Formula, Symmetry, System, Functional, Remark, Result
CsAgPo, P4/nmm, -, r²SCAN, -, frequency of the lowest Γ-point optical mode (negative values denote imaginary frequencies) 16.34 1/cm
ReSeTe, No. 156, at the lattice parameters of CrSeTe, rVV10, -, frequency of the lowest Γ-point optical mode (negative values denote imaginary frequencies) 104.1 1/cm
CdHgZn2S4, No. 160, -3% uniaxial strain parallel to [11-20], GGA-PBEsol, -, frequency of the lowest Γ-point optical mode (negative values denote imaginary frequencies) 25.56 1/cm
AgAuS, No. 11, -, SevenNet-l3i5+D3(BJ) (machine-learned potential), -, frequency of the lowest Γ-point optical mode (negative values denote imaginary frequencies) 21.67 1/cm
ZnAl2SeTe3, P1, -0.75% uniaxial strain along [001], GGA-PBEsol, -, frequency of the lowest Γ-point optical mode (negative values denote imaginary frequencies) 62.15 1/cm; mean high-frequency relative permittivity 8.257; directionally averaged long-wavelength refractive index 2.873
YHg2, No. 191, -, LDA, -, frequency of the lowest Γ-point optical mode (negative values denote imaginary frequencies) 36.75 1/cm
In2PSb, No. 8, -, r²SCAN, -, frequency of the lowest Γ-point optical mode (negative values denote imaginary frequencies) 37.09 1/cm
YNaO2, No. 12, -, r²SCAN+D3(BJ)-ATM, -, frequency of the lowest Γ-point optical mode (negative values denote imaginary frequencies) 141.1 1/cm; mean high-frequency relative permittivity 3.356; directionally averaged long-wavelength refractive index 1.832
Mg2NiN2, No. 12, -, PET-MAD-S 1.6 (machine-learned potential), -, frequency of the lowest Γ-point optical mode (negative values denote imaginary frequencies) 136.2 1/cm
MgAg2SiS4, No. 82, -, PET-OMat-S (machine-learned potential), -, frequency of the lowest Γ-point optical mode (negative values denote imaginary frequencies) 35.60 1/cm; lattice thermal conductivity (κxx + κyy + κzz)/3 at 300 K 0.744 W m⁻¹ K⁻¹; in-plane (⊥ c) lattice thermal conductivity at 300 K 0.760 W m⁻¹ K⁻¹; lattice thermal conductivity parallel to c (300 K) 0.712 W m⁻¹ K⁻¹; average lattice thermal conductivity of the isotopically pure crystal at 300 K 0.748 W m⁻¹ K⁻¹
SnGe7Si4, No. 1, -1.6% (001) biaxial strain, r²SCAN, -, frequency of the lowest Γ-point optical mode (negative values denote imaginary frequencies) 67.80 1/cm
Sc2SbTe, No. 123, -, HSE, -, frequency of the lowest Γ-point optical mode (negative values denote imaginary frequencies) 50.11 1/cm
SrLa2Hg3, No. 123, sheared by +1.5% between the [100] and [001] axes, HSE, -, frequency of the lowest Γ-point optical mode (negative values denote imaginary frequencies) 40.06 1/cm
BaCd2Pb3S6, No. 12, -, r²SCAN, -, frequency of the lowest Γ-point optical mode (negative values denote imaginary frequencies) -57.13 1/cm; mean high-frequency relative permittivity 8.914; directionally averaged long-wavelength refractive index 2.986
Nb2Os, No. 164, -, MACE-MPA-0 (machine-learned potential), -, frequency of the lowest Γ-point optical mode (negative values denote imaginary frequencies) 119.1 1/cm
Cd4MgS4Se, No. 160, -, r²SCAN, -, frequency of the lowest Γ-point optical mode (negative values denote imaginary frequencies) 28.08 1/cm; mean high-frequency relative permittivity 5.291; directionally averaged long-wavelength refractive index 2.300
AuGaSSe, No. 186, -, r²SCAN+D3(BJ), -, frequency of the lowest Γ-point optical mode (negative values denote imaginary frequencies) 10.96 1/cm
YInS2, No. 160, -, MACE-MPA-0 (machine-learned potential), -, frequency of the lowest Γ-point optical mode (negative values denote imaginary frequencies) 37.34 1/cm
perovskite KTaO3, -, starting from the Pm-3m structure, GGA-PBEsol, doubtful, frequency of the lowest Γ-point optical mode (negative values denote imaginary frequencies) 80.92 1/cm
Ni2B, No. 140, 6 GPa, LDA, -, frequency of the lowest Γ-point optical mode (negative values denote imaginary frequencies) 162.9 1/cm
V4GaGe, No. 123, +1% (001) biaxial strain, GGA-PBEsol, -, frequency of the lowest Γ-point optical mode (negative values denote imaginary frequencies) 133.0 1/cm
Heusler Co2MnGa, Fm-3m, +2% biaxial strain in the (111) plane, PET-OMat-S (machine-learned potential), -, frequency of the lowest Γ-point optical mode (negative values denote imaginary frequencies) 203.5 1/cm
Cd4Zn3S5Te2, R3m, "+1% biaxial strain in the (0001) plane, other dimensions held", Stillinger-Weber (force field), -, frequency of the lowest Γ-point optical mode (negative values denote imaginary frequencies) 28.64 1/cm
Sc2CrN3, No. 139, -, SevenNet-l3i5 (machine-learned potential), not the ground state, frequency of the lowest Γ-point optical mode (negative values denote imaginary frequencies) -149.3 1/cm